Simulation summary

## adatom-reconstructed clean Si(111)-2×2, reaction P(SiH3)3(g) → P(SiH3)2* + SiH3* (dissociative adsorption; P(SiH3)2 goes to the Si adatom and SiH3 to the Si rest atom) at an adatom and the nearest rest atom (bare Si and bare Si), 1.54 nm² surface cell
r2SCAN+rVV10 results
remark: this method missed its lab check on barriers; a spin crossing wasn't calculated
ΔETS with reactants at infinite separation as reference: -0.89 eV
ΔE‡_rev: 1.54 eV

## compacted amorphous SiO₂, reaction Si-O + NH3 → Si-NH2 + H-O of one molecule with one Si-O bond, one typical bond, r = 1.61 Å, θ(Si–O–Si) = 148°, nearest neighbors of attacked Si: 4 O, of leaving O: 2 Si
r2SCAN+rVV10 results
remark: barely checked against measurements; the glass is a bond-switching model; probably about 0.2 eV too low, to judge by coupled cluster on molecules; a higher saddle may lie on the way
transition state energy ETS (referenced to the free gas and pristine glass): 2.33 eV
ΔE‡ relative to the molecule's lowest minimum beside the bond: 2.52 eV

## amorphous ZrO₂ network, reaction Zr-O + H2S → Zr-SH + H-O of one molecule with one Zr-O bond, for cleavage of one 2.01 Å bond selected for a low transition-state energy, where the attacked Zr has 6 O neighbors and the departing O has 3 Zr neighbors, with angles of 99° and 151° to the bond at that O
r2SCAN on r2SCAN+rVV10 geometries results
remark: barely checked against measurements; a learned potential made the glass; other bonds change too; probably about 0.2 eV too low, to judge by coupled cluster on molecules; the search is unsure in glasses with a metal; the highest of 2 saddles; the attacked bond doesn't fully break; a higher saddle may lie on the way
transition state energy ETS (referenced to the free gas and pristine glass): 1.62 eV

## amorphous Ta₃N₅ network, reaction Ta-N + CH3OH → Ta-OCH3 + H-N of one molecule with one Ta-N bond, search over bonds of this kind, lowest result
r2SCAN on r2SCAN+rVV10 geometries results
remark: barely checked against measurements; a learned potential made the glass; probably about 0.2 eV too low, to judge by coupled cluster on molecules; the search is unsure in glasses with a metal; the molecule may have easier ways to react; the attacked bond doesn't fully break
transition state energy ETS (referenced to the free gas and pristine glass): 1.65 eV